DFT results

compound  space group  case  theory  remark  result  expt.
Pb1 Sn4 Te5  I4/m  -  PBEsol  -  mean atomic volume 31.4 Å3/atom  -
C14H12N2S4  P-1  at 4 GPa  rVV10  doubtful  cell parameter a 4.151 Å; lattice parameter c 8.952 Å  -
bismuthinite (Bi2S3)  Pnma  -3% uniaxial strain along [001], other dimensions held  rev-vdW-DF2  -  calculated band gap 1.14 eV  unstrained Bi2S3 (orthorhombic, Pnma): band gap 1.3 eV
C3 I3 Sb3  R-3c  at 3 GPa  r2SCAN+D3(BJ)  -  m_h* (harmonic average over directions) 0.737 mₑ  -